PBEsol gives ordered HgS₀.₅Te₀.₅ (space group R-3m) a density of states within about 0.2 eV of the Fermi level of 0.523 states/eV per atom, a mean Fermi velocity of 6.056 10⁵ m/s and an energy relative to the Pmmn structure of 16.07 meV/atom. PET-OMat-S (machine-learned potential) gives VTaO₄ (space group I4₁md) (-1% (001) biaxial strain) a volume of 11.4 Å³ per atom. PBEsol predicts that HfZrSnO6 (space group P3m1) has a theoretical band gap of 2.40 eV. PBE gives HfZr2TiSi4 (space group Pmm2) (at 8 GPa) a density of states within about 0.2 eV of the Fermi level of 0.460 states/eV per atom. MACE-MPA-0 (machine-learned potential) gives RhCo (space group R-3m) an energy relative to the P-6m2 structure of 26.26 meV/atom. rev-vdW-DF2 predicts that beta-SnSe (space group Cmcm) (-1% biaxial strain in the (010) plane) (remark: without LO-TO splitting) has a top optical phonon of 156 cm⁻¹. GFN1-xTB (tight binding) gives ordered In₀.₂₅Ga₀.₂₅Al₀.₅P (space group R3m) ((10-10)-plane biaxial strain: +1.5%, cell clamped out of plane) an energy relative to the unstrained cell of 5.163 meV/atom and a mean in-plane stress, positive in tension of 2.344 GPa. SevenNet-0 (machine-learned potential) gives TaSiC₂ (space group P6₃mc) (+2.4% (0001) biaxial strain) (remark: doubtful: it relaxed to a cell whose proportions differ from the given one's by over 8%) a volume of 12.2 Å³ per atom. LAK gives YScN₂ (space group P4/mmm) a theoretical smallest direct gap of 0.671 eV. LDA gives Lu3In2P5 (space group C2/m) a theoretical band gap of 0.00 eV. PBE gives LiAgGa₂Si₂ (space group P-3m1) (6 GPa) a density of states within about 0.2 eV of the Fermi level of 0.233 states/eV per atom. PBE+D3(BJ) gives ordered W₀.₇₅Mo₀.₂₅S₁.₇₅Se₀.₂₅ (space group P3m1) (uniaxial [1-100] strain of -1%) a lattice constant a of 3.145 Å, a lattice constant c of 24.44 Å, a density of 7.498 g/cm³, a mean distance to the nearest neighbour of 2.409 Å, a shortest distance from S to its first shell of neighbours of 2.387 Å and a longest distance from S to its first shell of neighbours of 2.411 Å. PET-OMat-S (machine-learned potential) predicts that Rb4PtPdC4 (space group P-3m1) has a shear modulus (Hill average) of 15.49 GPa, a Young's modulus (Hill average) of 40.38 GPa, an elastic constant C11 of 37.17 GPa, an elastic constant C12 of 17.40 GPa, an elastic constant C13 of 6.43 GPa and an elastic constant C33 of 250.9 GPa. PBE predicts that BaMg₂P₂ (space group P-3m1) (-1.2% (10-10) biaxial strain) has a volume of 25.0 Å³ per atom. PBE gives ordered PbS₀.₂₅Se₀.₂₅Te₀.₅ (space group Pmm2) (-0.8% (001) biaxial strain) a longest distance from S to its first shell of neighbours of 3.175 Å and a strain normal to the (001) plane of 0.600 %. SevenNet-l3i5+D3(BJ) (machine-learned potential) gives ordered In₀.₄Al₀.₆As (space group C2) (+1% (001) biaxial strain) a volume of 25.3 Å³ per atom.